DFT results

- Ru15MgC64O64 (C2/m): r²SCAN+rVV10 energy of formation -0.68 eV/atom